Calculated properties

According to r2SCAN-L, ScZr₂In₃ (Cmmm) has a density of states within about 0.2 eV of the Fermi level of 0.782 states/eV per atom. At the HSE level, Ti₃N(10-10) (R-3c) (4.4 Å thick film) shows a density of states within about 0.2 eV of the Fermi level of 0.509 states/eV per atom.